First-principles data

4H-SiC (P63mc) with Ti on 1.56% of the Si sites (7.6×10²⁰ cm⁻³), periodic array of neutral dopants, site beside 4 C (quasi-cubic), at the undoped r2SCAN lattice, site symmetry 3m, no spin-orbit coupling | TASK on r2SCAN geometries (remark: not checked against measurements; another form is close in energy, and other methods may prefer it) | mean energy of the second-lowest Ti d level in the conduction band relative to the VBM: 4.13 eV | bottom of the second-lowest Ti d level in the conduction band above the valence band edge: 3.95 eV | E$_{top}$ of the second-lowest Ti d conduction-band level − E$_{VBM}$: 4.42 eV | occupation of the second-lowest Ti d level in the conduction band: 0.0 % | Ti site projection of the second Ti d-derived level from the bottom of those in the conduction band: 37 %
bare, unpassivated (110) InP, surface In atom (bonded to 3 P, and to O of the adsorbate; 0.5 Å below the adsorbate-free surface's top heavy atom) beside intact adsorbed RuO4, at a coverage of 0.68/nm² | r2SCAN ΔSCF on r2SCAN+rVV10 geometries (remark: its lab check passed, but had no case like this; partly dissociated, with a bond stretched by over 18%; its calibration, in a metal, may not carry over; at best metastable, as a reacted form is lower) | In 3d5/2 BE (vs. E$_{vac}$ of the adsorbate-free surface, one-point calibration to experiment): 449.42 eV